PBEsol run on CaMg2PBi (P3m1), +3.6% biaxial strain in the (11-20) plane finished: length of lattice vector a = 4.566 Å, unit-cell edge length c = 7.516 Å, theoretical density = 4.149 g/cm³, mean nearest-neighbor separation = 2.775 Å, smallest first-neighbour distance of magnesium = 2.646 Å, largest Mg–ligand distance in the first coordination shell = 2.847 Å
PET-OMat-S (machine-learned potential) run on AlScGaInO6 (#8), +1.5% axial strain in the [010] direction finished: strain energy per atom = 1.944 meV per atom, tension-positive uniaxial stress = 3.453 GPa